Calculated properties

When K4ZnW3O12 (P-1) is calculated with DFT (r2SCAN), the heat of formation is -2.3 eV atom⁻¹.
We ran r2SCANh on TiTaSbO6 (Cc) and found that its heat of formation is -2.7 eV atom⁻¹.
When Cs2GeTe3 (#12) is calculated with r2SCAN+rVV10, the heat of formation is -0.8 eV atom⁻¹.
When intermetallic PrThCo4 (#47) is calculated with DFT (r2SCAN), the heat of formation is 0.0 eV atom⁻¹.
We ran r2SCAN+rVV10 on alpha-cadmium sulfate and found that its heat of formation is -1.6 eV atom⁻¹. When it is measured, the formation enthalpy is -933.4 kJ/mol (single crystal, 298 K).
When ordered Sn0.5Ge0.5 (#216) is calculated with DFT (r2SCAN), the heat of formation is 0.0 eV atom⁻¹.
We ran DFT (r2SCAN) on gadolinium scandium oxide (Gd3ScO6) (#206) and found that its heat of formation is -3.7 eV atom⁻¹.
We ran hybrid DFT (HSE06) on Y2Te5 (Cmcm) and found that its heat of formation is -1.2 eV atom⁻¹.
When Sc6As3Se2 (#12) is calculated with DFT (r2SCAN), the heat of formation is -1.5 eV atom⁻¹.
When RbScO2 (R-3m) is calculated with DFT (r2SCAN), the heat of formation is -2.9 eV atom⁻¹.
We ran DFT (r2SCAN) on 1T-HfSe2 (P-3m1) and found that its heat of formation is -1.6 eV atom⁻¹.
We ran DFT (r2SCAN) on SrVO2(PO4) (#14) and found that its heat of formation is -2.8 eV atom⁻¹.
We ran hybrid DFT (HSE06) on barium zirconium oxide (Ba6ZrO8) (#225) and found that its heat of formation is -2.8 eV atom⁻¹.
When intermetallic LaAgIn5 (#123) is calculated with DFT (PBEsol), the heat of formation is -0.3 eV atom⁻¹.
When rhodium titanium germanide (Rh2TiGe) (#139) is calculated with DFT (r2SCAN), the heat of formation is -0.8 eV atom⁻¹.
We ran r2SCAN+D4 on Sb4TeSe2 (#166) and found that its heat of formation is -0.1 eV atom⁻¹.